| Crystal | Theory | Energy difference ΔE with respect to the starting configuration [eV] |
|---|---|---|
| Si: silicon with 1 B added and 4 Si removed, in charge state −2, structure 88e79d | PBEsol | -0.55 |
| GaN: GaN with 3 Be and 2 H added, and 3 Ga removed, in charge state −1, structure 491b73 | r²SCAN | -1.57 |
| HfO2: the (−111) surface of monoclinic HfO2 with 2 Cl, 2 F and 2 H added, structure b3480a | PBEsol | -3.07 |
| SiC: 4H-SiC with 1 Al and 2 C added, and 2 Si removed, in charge state −1, structure 877fd5 | PBEsol | -0.02 |
| In2O3: In2O3 with 1 Al, 1 N and 2 H added, and 1 In removed, in charge state −1, structure 67b3df | r²SCAN | -1.28 |
| Al2O3: α-Al2O3 with 2 C, 1 O and 1 Si added, and 3 Al removed, in charge state +1, structure 1e4a0c | PBEsol | -0.41 |
| SiO2: α-quartz with 3 C and 1 H added, and 3 Si removed, in charge state +1, structure 888a4c | PBEsol | -10.71 |
| MoS2: monolayer MoS2 with 1 Cl and 1 H added, and 1 S removed, structure 472f86 | PBEsol | -0.29 |
| Cu: the Cu(111) surface with 2 Cu and 1 Si added, structure bce602 | PBEsol | -0.31 |
| Ru: the Ru(0001) surface with 1 O and 2 H added, structure 6e292f | PBEsol | -0.63 |